First-principles data

monoclinic Mn4H7 [P21/m], temperature: 300, grain: 20 by Boltzmann equation in r²SCAN+rVV10 => average relative linewidth ⟨Γ/ω⟩ at 300 K from the r2SCAN phonon Boltzmann equation 8.00 %, relative coherence contribution to the lattice thermal conductivity at 300 K (BTE, r2SCAN) 11.07 %
cubic ordered MgTe0.25S0.75 [Pm-3m] by Boltzmann equation in r²SCAN => average relative linewidth ⟨Γ/ω⟩ at 300 K from the r2SCAN phonon Boltzmann equation 35.78 %
cubic ordered Mg0.25Hg0.75Te [P-43m] by Boltzmann equation in r²SCAN => average relative linewidth ⟨Γ/ω⟩ at 300 K from the r2SCAN phonon Boltzmann equation 9.95 %
tetragonal Tl2MgSiTe4 [I-42m] by Boltzmann equation in r²SCAN => average relative linewidth ⟨Γ/ω⟩ at 300 K from the r2SCAN phonon Boltzmann equation 17.94 %
tetragonal CdTl2GePo4 [I-42m] by Boltzmann equation in r²SCAN+rVV10 => average relative linewidth ⟨Γ/ω⟩ at 300 K from the r2SCAN phonon Boltzmann equation 8.10 %
hexagonal Hf2GaC [P63/mmc], temperature: 300 by Boltzmann equation in r²SCAN+rVV10 => average relative linewidth ⟨Γ/ω⟩ at 300 K from the r2SCAN phonon Boltzmann equation 1.56 %, relative coherence contribution to the lattice thermal conductivity at 300 K (BTE, r2SCAN) 0.85 %
monoclinic Na5UO5 [C2/m], temperature: 300 by Boltzmann equation in r²SCAN => average relative linewidth ⟨Γ/ω⟩ at 300 K from the r2SCAN phonon Boltzmann equation 2.71 %, relative coherence contribution to the lattice thermal conductivity at 300 K (BTE, r2SCAN) 13.58 %
Sc2SnTe4 [Pnma], temperature: 300 by Boltzmann equation in r²SCAN => average relative linewidth ⟨Γ/ω⟩ at 300 K from the r2SCAN phonon Boltzmann equation 17.69 %
rhombohedral YInSe2 [R-3m] by Boltzmann equation in r²SCAN+rVV10 => average relative linewidth ⟨Γ/ω⟩ at 300 K from the r2SCAN phonon Boltzmann equation 9.54 %
rhombohedral Y2CuSe [R-3m], temperature: 300 by Boltzmann equation in r²SCAN+rVV10 => average relative linewidth ⟨Γ/ω⟩ at 300 K from the r2SCAN phonon Boltzmann equation 1.96 %, relative coherence contribution to the lattice thermal conductivity at 300 K (BTE, r2SCAN) 3.72 %